Computed values

We ran PBEsol on r²SCAN geometries on Fe diffusing by the vacancy mechanism in zirconium disilicide in Cmcm, orthorhombic (on Zr's site, paired with a vacancy of Zr, axes c < a < b) (remark: the same calculation in r2SCAN missed its lab check; may not be converged with the cell's size) and found that its extrinsic diffusion activation energy (fixed vacancy concentration) is 2.97 eV.
When the reaction HCN* → CH* + N* on Sc/Si-terminated ScSi(010) (axes c < a < b) is calculated with harmonic transition-state theory on RPBE//rev-vdW-DF2, the log10(kf/s⁻¹) at 200 °C is 1.0, the log10(kf/s⁻¹) at 300 °C is 3.0, the log10(kf/s⁻¹) at 400 °C is 4.5 and the log10 of the reactive uptake coefficient per gas-surface collision at T = 300 °C is -2.4.
When gaseous AlMe2(hmds) (name: (bis(trimethylsilyl)amido)dimethylaluminium) is calculated with B2GP-PLYP-D3(BJ)//ωB97X-D3(BJ), the IE_v is 8.48 eV.
When a complex of substitutional Be and substitutional Sn (Be_C–Sn_C) in cubic diamond (carbon) (charge 0, atom: Be with 6 C at 1.66 to 1.89 Å and 1 Sn at 2.06 Å, part of the defect) is calculated with HSE06 ΔSCF on r²SCAN geometries (remark: such values missed their lab check, which had only other elements; one k-point can split like atoms by about 0.3 eV), the Be 1s binding energy minus that of beryllium substituting for carbon in charge state -2 is 7.24 eV.
When a complex of a substitutional F impurity at the C site and a C-site vacancy (F_C–V_C) in 4H-silicon carbide in P6₃mc, hexagonal (on the hexagonal site of C and the quasi-cubic site of C, net spin 1 μB at charge +2 and 0 μB at charge +1, in a metastable form at charge +2) is calculated with HISS (remark: it has rearranged away from the named sites; such values missed their lab check), the vertical transition energy for radiative electron capture, initial charge state +2 is 1.98 eV, the vertical absorption energy for exciting an electron from the defect at charge +1 to the conduction band is 3.42 eV, the vertical emission energy for recombination of a valence band hole with the defect in charge state +1 is 0.27 eV and the Franck-Condon photoionization energy for hole release from charge +2 is 1.70 eV.
We ran r2SCAN on Zn and Sn co-doped wurtzite AlN (4.17% and 4.17% of cation sites, respectively) (stress-free, one quasi-random Al44Zn2Sn2N48 cell, uniform polarization reversal through the layered hexagonal structure) (remark: not checked against measurements) and found that its switching barrier Eb is 258.0 meV per formula unit, its ΔE between final and initial polarization states, E_final − E_initial, with dopants kept on their original sites is 3.2 meV per formula unit and its half the switched polarization along c is 133.4 μC/cm².
We ran r2SCAN on a complex of a substitutional C impurity at the Al site and a substitutional Y impurity at the Al site (C_Al–Y_Al) in α-aluminum oxide in R-3c, rhombohedral (charge +2, C1 symmetry, local vibrational mode: the 2nd highest of 3) (remark: its lab check passed, but had no case like this) and found that its harmonic frequency ω is 1404 1/cm and its harmonic LVM frequency (defect carbon as ¹³C instead of ¹²C) is 1363 1/cm.
We ran r²SCAN+rVV10//rev-vdW-DF2 on MoCl₄/Si-terminated Mo₃Si(110) with an Cl precoverage of 7.4 nm⁻² (1.35 nm² cell) (remark: the same calculation in rev-vdW-DF2 missed its lab check on clean surfaces; the layer rearranges into a higher form than its reference, and a lower one may exist; it may split as it lands) and found that its change in adsorbate binding energy from the clean surface (positive = weakened, negative = strengthened) is 2.62 eV.
When a N-on-B antisite (N_B) in h-boron nitride (net spin 0 μB at charge +2 and 1 μB at charge +1) is calculated with r2SCAN (remark: one charge would lose its carrier to a band; such values missed their lab check), the Franck–Condon relaxation energy in charge state +2 after a vertical transition from charge state +1 is 0.37 eV, the S (q = +2, from the q = +1 geometry) is 2.9, the effective vibrational quantum ħΩ at charge +2 along the generalized coordinate Q between charge states +2 and +1 is 111 meV, the Franck–Condon relaxation energy in charge state +1 after a vertical transition from charge state +2 is 0.42 eV, the S (q = +1, from the q = +2 geometry) is 3.2 and the effective vibrational quantum ħΩ at charge +1 along the generalized coordinate Q between charge states +2 and +1 is 118 meV.
We ran LAK on r²SCAN geometries on an O atom (bonded to 2 In, 1 Ga and 1 Zn; to 2 In and 2 Ga without the defect; 1.54 Å from the defect) at an O vacancy (charge +2; the missing O was bonded to 2 In and 2 Zn; nearest metals In at 1.8 Å, Zn at 2.0 Å, Zn at 2.3 Å, In at 3.0 Å and Ga at 3.3 Å) in amorphous In-Ga-Zn oxide (In:Ga:Zn = 2:3:1) (remark: such values missed their lab check; a learned potential made the glass) and found that its NQCC C_Q for ¹⁷O is 1.35 MHz.
When an O atom (neighbours Zn at 1.87 Å (which has 4 O), Ga at 1.90 Å (3 O), In at 2.04 Å (5 O); 3.27 Å from the defect) at an O vacancy (charge 0; the missing O was bonded to 2 Ga and 1 Zn; nearest metals Zn at 1.6 Å, Ga at 1.7 Å, Ga at 2.3 Å, Ga at 2.8 Å and Zn at 3.7 Å) in amorphous multicomponent oxide with In, Ga and Zn cations in a mole ratio of 1:2:1 is calculated with LAK on r²SCAN geometries (remark: such values missed their lab check; a learned potential made the glass), the NQCC C_Q for ¹⁷O is 5.70 MHz and the ηQ is 0.41.
When the gas-phase reaction Bi(iPr)3 → BiH(iPr)2 + propene is calculated with CCSD(T)//ωB97M-V (remark: not checked against measurements), the single-step enthalpy barrier at 298 K is 215.9 kJ/mol.
We ran r²SCAN-D4//ωB97X-D3(BJ) on the gas-phase ion-pair formation e⁻ + Ti(NMe2)3(O2CH) → Ti(NMe2)3⁺ + O2CH⁻ + e⁻ (remark: not checked against measurements) and found that its thermochemical onset at 0 K is 7.10 eV.
We ran HISS + one-dimensional multiphonon theory with HSE06 coupling on a complex of substitutional Zn and C at an interstitial site (Zn_Si–Cᵢ) in c-silicon (net spin 1 μB at charge +1 and 0 μB at charge 0) (remark: it has rearranged away from the named sites; the same atoms are lower as another defect; such values missed their lab check badly, and real capture can be far faster) and found that its hole capture cross section by direct multiphonon emission at 300 K for the defect in charge state 0 is 3.9e-18 cm².
When a complex of a substitutional Hf impurity at the Zr site and an O-site vacancy (Hf_Zr–V_O) in monoclinic zirconium dioxide in P2₁/c, monoclinic (charge 0, on the O site with 4 Zr at 2.15 to 2.27 Å, atom: Hf with 6 O at 2.02 to 2.24 Å, part of the defect) is calculated with PBEsol ΔSCF on r²SCAN geometries (remark: such values missed their lab check, which had only other elements; the frozen core may make Hf's shifts 10 to 20% too large), the Hf 4f binding energy minus that of hafnium substituting for zirconium in charge state 0 is -0.33 eV.
We ran PBEsol ΔSCF on r²SCAN+rVV10 geometries on a surface Mo atom (bonded to 10 Mo, and to Si of the adsorbate; level with the adsorbate-free surface's top heavy atom; one of 2 alike) beside reacted SiH3Cl (split into SiH2 (on Mo), H (on Mo) and Cl (on Mo)) on pristine Mo(110) (coverage 0.89 per nm²) (remark: its lab check passed, but had no case like this; other products may be lower) and found that its Mo 3d5/2 BE (vs. EF, one-point calibration to experiment) is 227.63 eV and its binding energy offset of the molybdenum 3d5/2 photoemission peak from the substrate's own peak is -0.27 eV.
When wurtzite AlN with Hf on 6.25% of the cation sites and compensating vacancies on 2.08% of the cation sites ((0001) film at -3% biaxial strain, one quasi-random Al44Hf3N48 cell, uniform polarization reversal through the layered hexagonal structure) is calculated with r2SCAN (remark: the same calculation in r2SCAN+rVV10 missed its lab check; real films switch at far lower fields), the Ec (intrinsic, max. path slope, forward) is 44.8 MV/cm and the ideal coercive field from the steepest point of the switching energy profile, backward is 44.8 MV/cm.
We ran HSE06 on r²SCAN geometries on an O atom (bonded to 3 Ga; 3.40 Å from the defect) at an O vacancy (charge +2; the missing O was bonded to 3 Ga; nearest metals Ga at 1.8 Å, Ga at 2.2 Å, Ga at 2.5 Å, Zn at 2.9 Å and Zn at 3.8 Å) in amorphous gallium zinc oxide with an atomic Ga:Zn ratio of 1:1 (remark: such values missed their lab check; a learned potential made the glass; includes a lasting rearrangement of the glass) and found that its NQCC C_Q for ¹⁷O is 5.58 MHz.
When the reaction Sr(NMe2)* + F* + HNMe2(g) → Sr(NMe2)2* + HF(g) at a top Sr atom (originally bonded to 7 F) on SrF2(111) (1.29 nm² cell) is calculated with HSE06-D3(BJ)//r²SCAN+rVV10 (remark: not checked against measurements), the reaction energy of the ligand uptake step is 2.08 eV.
We ran r²SCAN ΔSCF on HSE06+D3(BJ) geometries on an O atom (bonded to 3 Hf at 2.09 to 2.19 Å; 3.1 Å from the defect's centre; 4.6 Å into the amorphous HfO2 from the interface) at an O vacancy (charge +2; 6.4 Å into the amorphous HfO2 from the interface) in a stack of single-layer WSe₂ with an amorphous HfO₂ overlayer (remark: atoms' shifts narrowly missed their lab check; one small model of the interface; includes a wider rearrangement of the stack; an unsure alignment; atoms move off their sites; the defect has rebonded away from its first site) and found that its O 1s core-level shift with respect to the mean binding energy in the interior of a-HfO₂ without the defect is 0.59 eV.
When a substitutional F impurity at the O site (F_O) in zirconium orthosilicate in I4₁/amd, tetragonal (charge 0, spin 1/2, about Cs symmetry, nucleus: Zr with 8 O at 2.12 to 2.31 Å, 3.63 Å from the atom with the most spin) is calculated with HSE06 (remark: hardly checked against measurements for such a metal; this charge is never the stable one; much of the isotropic part may be the PAW potential's error; the isotropic part is numerically unsure by about 3 MHz; the orbital term is left out, and may be large; the isotropic part lacks core polarization), the smallest-magnitude principal value of the ⁹¹Zr hyperfine tensor is -10.4 MHz, the ⁹¹Zr principal hyperfine coupling constant of intermediate magnitude is -11.5 MHz and the ⁹¹Zr principal hyperfine coupling constant of largest magnitude is -13.1 MHz.
When bond cleavage in CH₃CH₂OH* to yield CH₃CH₂O* and H* on Ru(0001) with an acetylacetonate adlayer of 2.5 ligands nm⁻² (1.59 nm² cell, acac: acetylacetonate) is calculated with RPBE//rev-vdW-DF2 (remark: an adsorbed state may be short-lived; the barrier may be too high, as the path starts above the reactants' lowest state), the transition-state energy relative to the separately adsorbed products is 1.17 eV.
We ran r²SCAN-D4//ωB97X-D3(BJ) (ωB97X-V for some structures) on the reactant-side complex (gas-phase ligand exchange, WO(CH₃)Cl₃ + Al(CH₃)₃ → WO(CH₃)₂Cl₂ + Al(CH₃)₂Cl) (singlet) (remark: not checked against measurements) and found that its enthalpy minus the summed enthalpies of the isolated reactants, all at 298 K is -45.9 kJ/mol.
We ran B3LYP-D4/C-PCM on the third transition state in the aqueous cleavage of the Si-O bond of SiF-O at a corner of the cube Si8O12, whose other corners bear H (a cluster model of SiO2) by HF2⁻ (3 further explicit waters, etchant at 1 mol/L, associative path; at this point: H transfer) and found that its Si–O(leaving group) distance is 1.872 angstrom and its imag. freq. (abs. value) is 282 1/cm.
We ran LAK on r²SCAN geometries on a Zn atom (bonded to 4 O; 2.53 Å from the defect) at interstitial H (charge +1; as a hydroxyl; nearest metals Zn at 2.5 Å, In at 2.6 Å, Zn at 2.7 Å, Ga at 2.9 Å and Zn at 2.9 Å) in amorphous multicomponent oxide with In, Ga and Zn cations in a mole ratio of 2:1:1 (remark: such values missed their lab check; a learned potential made the glass; includes a lasting rearrangement of the glass) and found that its ⁶⁷Zn NQCC (C_Q) is 22.6 MHz.
When substitutional N on an O site with added H near the amorphous SiO₂/amorphous InGaZnO₄ interface (1.1 Å into the amorphous InGaZnO4 from interface 2) is calculated with HISS (remark: one site in one model; shallow levels aren't counted; the passivant doesn't stay bonded at the defect; includes a wider rearrangement of the stack; a more oxidized form may be more stable; a charge that is stable in HSE06 wasn't tried in r2SCAN; its depth differs with its charge), the preferred charge state for a Fermi level at the valence band top of amorphous InGaZnO₄ is 6 e and the stable charge state with the Fermi level at the conduction band minimum of a-InGaZnO₄ is 0.00 e.
We ran ωB97M-V/C-PCM//B3LYP-D4 on aqueous H₃PO₄ attack on the In-O bond joining In(OH)₂(H₂O) and OGa(OH)₂(H₂O) in a cluster model of an In/Ga/Zn/Sn oxide like IGZO or ITO (3 further explicit waters, etchant at 1 mol/L, an alternative to the lowest path found, a path on which the metal first binds the new group) (remark: this method missed its lab check; the metal has fewer neighbors than in many solids, so may react far more easily than its film; the metal may hold too few waters; ωB97M-V's barriers on metals are below measured ones; forms with a further bridge, which can be much lower, were left out) and found that its Gibbs energy of activation at 25 °C taken as the largest increase from the reactants or any preceding minimum is 46.3 kJ/mol.
When a complex of a substitutional Zr impurity at the Si site and H at an interstitial site (Zr_Si–Hᵢ) in quartz (silicon dioxide) in P3₂21, trigonal (net spin 0 μB at charge +1 and 1 μB at charge 0) is calculated with DD-r²SCAN (remark: one charge is never the lowest (negative U); such barriers missed their lab check, and real ones can be far lower), the Marcus barrier for electron capture in charge state +1 is 0.65 eV.
We ran HSE06 on r²SCAN geometries on the recoil ejection of HfS from the surface of HfO₂(-111) (monoclinic phase), bare surface modified by O → S exchange at 6.9 nm⁻² (kick along the outward normal to the group HfS as a whole with ligands that it shared with its neighbours, which has 4 Hf-S and 1 S-Hf bonds to the surface and whose Hf lies 1.21 Å below the highest atom, 1.31 nm² cell at 0 K) (remark: not checked against measurements) and found that its rigid separation energy of neutral HfS from the surface (no atoms relaxed) is 12.83 eV.
We ran ωB97M-V//ωB97X-D3(BJ) on the gas-phase dissociation AsMe2(NEt2) → AsMe(NEt2) + CH3 (remark: not checked against measurements) and found that its energy required to break the bond at T = 0 K is 2.59 eV.
We ran PBEsol on rock salt ZnO with S on 2.08% of the anion sites (stress-free, Zn48O47S cell) (remark: the same calculation in r2SCAN+rVV10 missed its lab check) and found that its total energy difference with respect to the wurtzite phase is 240.6 meV per formula unit.
When an O atom (bonded to 3 Ga at 1.84 to 2.00 Å) in amorphous gallium zinc oxide with an atomic Ga:Zn ratio of 2:1 (defect-free, quenched sample 8) is calculated with HSE06 on r²SCAN geometries (remark: such values missed their lab check; a learned potential made the glass), the NQCC C_Q for ¹⁷O is 4.58 MHz.